DFT results

| crystal | case | functional | remark | result |
|---|---|---|---|---|
| the reaction Mo(C6H6)(CO)3* → Mo(C6H6)(CO)2* + CO* on Mo(110) precovered with 11.4 H per nm² | 1.75 nm² cell | rev-vdW-DF2 | this method missed its lab check on clean surfaces' barriers; the barrier may be too high, as the path starts above the reactants' lowest state; only an estimate, as no saddle converged | forward activation barrier from the adsorbed reactant 0.85 eV; transition-state energy referenced to the vapor-phase reactant -3.68 eV; transition-state energy relative to that on the clean surface, both referenced to the gas phase 1.16 eV |
| scission of surface-bound Al(CH3)3Cl into surface-bound Al(CH3)2Cl and CH3 on Rh(100) | - | RPBE//rev-vdW-DF2 | further bonds break past the saddle | forward activation barrier from the adsorbed reactant 0.19 eV |
| the reaction TiCp2* → Ti(Cp)* + (Cp)* on Si/Ti-terminated C54-TiSi2(131) (axes a < b < c) | - | optB88-vdW//rev-vdW-DF2 | the same calculation in rev-vdW-DF2 missed its lab check; an adsorbate's ring lies on the surface, and has nearly left its metal | forward activation barrier from the adsorbed reactant 0.69 eV |
| CH3CH(CH3)NH2* → CH3CH(CH3)NH* + H* on the Ni/Si-terminated NiSi(010) surface (lattice parameters b < a < c) | - | RPBE//rev-vdW-DF2 | - | forward activation barrier from the adsorbed reactant 0.71 eV; transition-state energy referenced to the vapor-phase reactant 0.04 eV |
| the reaction Cu(cod)* → Cu(cyclo[CCH2CH2CHCHCH2CH2CH])* + H* on Al/Cu-terminated θ-CuAl2(101) | cod: 1,5-cyclooctadiene | r2SCAN+rVV10//rev-vdW-DF2 | the same calculation in rev-vdW-DF2 missed its lab check | forward activation barrier from the adsorbed reactant 1.07 eV |
| the reaction SiCl3F* → SiCl3* + F* on Co/Si-terminated CoSi2(110) | - | optB88-vdW//rev-vdW-DF2 | the same calculation in rev-vdW-DF2 missed its lab check; the path may rise further; only an estimate, as no saddle converged | forward activation barrier from the adsorbed reactant 0.74 eV; transition-state energy referenced to the vapor-phase reactant 0.22 eV |
| reaction Si2H6* → 2 SiH3* on Si-terminated TaSi2(10-12) precovered with 7.9 CH3O per nm² | 1.53 nm² surface supercell | r2SCAN+rVV10//rev-vdW-DF2 | the same calculation in rev-vdW-DF2 missed its lab check on clean surfaces' barriers; the surface itself rearranges; the layer rearranges into a lower form than its reference; an adsorbed state may be short-lived; it may split as it lands; the layer has a lower arrangement that the search missed; counts from the reactant's rearranged layer; the top may be too high, as its layer is in a higher form than the reactant's; the search may have missed a lower arrangement of the layer; may include a further rebuilding of the surface | forward activation barrier from the adsorbed reactant 1.61 eV |
| reaction HCOOH* → HCO* + OH* on Ru(0001) precovered with 1.3 hfac per nm² | 1.59 nm² cell, hfac: hexafluoroacetylacetonate | RPBE//rev-vdW-DF2 | an adsorbed state may be short-lived | forward activation barrier from the adsorbed reactant 0.70 eV |